DFT results

| formula | system | functional | remark | segregation energy at the most stable site, relative to a substitutional site in bulk MoSi2 (negative = favorable segregation) [eV] |
|---|---|---|---|---|
| Si-for-Mo substitution at the commensurate tetragonal MoSi2(110)/bcc Ta(110) interface | one antisite atom per 1.06 nm², matched at 3:7 surface cells, rotated by 24.7°, Ta strained by 1.4% and -3.1% | RPBE | not checked against measurements; an idealized interface, with no sites tried inside the Ta | -2.75 |